- an N dangling bond (backed by two Ga and one Al) near the interface of Si3N4 on the polar faces of Al0.25Ga0.75N, 0.8 Å into the Al0.25Ga0.75N from interface 2, the N face, (000-1), of Al0.25Ga0.75N against Si3N4, total charge 0, reaction: N-H + H′2 → N-H′ + HH′: DFT-r2SCAN (remark: one path at one site in one model; more than one step, with one saddle converged; not checked against measurements) E$_{TS}$ − [E(neutral passivated site) + E(H$_2$, gas)] 1.92 eV